Computed values

| crystal | symmetry | functional | calculated band gap Eg [eV] |
|---|---|---|---|
| Y2Mn2GeSiC | Cm | r²SCAN | 0.00 |
| Rb2PdI3Br | Amm2 | HSE06 | 1.78 |
| MgAl2SnO6 | R3 | r²SCAN | 4.13 |
| Nb8Fe2PdSb4 | I-42m | r²SCAN | 0.00 |
| Li3GdSb2 | P-3m1 | HSE06 | 0.19 |
| NiPd6Au2 | C2/m | HSE06 | 0.00 |
| C13H11Br2NO | P-1 | HSE06 | 2.52 |
| CdNiF5 | C2/c | r²SCAN+U | 1.25 |
| C8H18N2NiS2 | Pc | HSE06 | 3.54 |
| BaCaSn | P4/nmm | HSE06 | 0.64 |
| CsTl2InCl6 | R-3 | HSE06 | 4.77 |
| AgAuSn2Te4 | P2/m | r²SCAN+rVV10 | 0.00 |
| Hf2FePd | P4/mmm | r²SCAN | 0.00 |
| Cs3KHg2H8 | P-3m1 | HSE06 | 4.26 |
| Sc4NiAl3 | P4/mmm | r²SCAN | 0.00 |
| CsRbMgPb | P21/m | HSE06 | 0.30 |